Calculated properties

At the LAK on r2SCAN geometries level, an O atom (bonded to 1 In and 2 Ga; to 1 In, 2 Ga and 1 Zn without the defect; 2.75 Å from the defect) at an O vacancy holding one H (charge +1; as H on metal; the missing O was bonded to 1 In, 1 Ga and 1 Zn; nearest metals Zn at 1.9 Å, Ga at 2.0 Å, In at 2.2 Å, Ga at 2.6 Å and Ga at 2.9 Å) in amorphous InGaZnO4 (remark: such values missed their lab check; a learned potential made the glass) shows a quadrupole coupling C_Q of ¹⁷O of 4.57 MHz.